ScBe₂B (Cmcm) by r²SCAN → bulk modulus B_0 129 GPa